Computed values

- GdTaO4 in P2/c, -1% biaxial strain in the (001) plane: DFT-r2SCAN lowest optical phonon frequency at Γ (imaginary shown as negative) 109.5 1/cm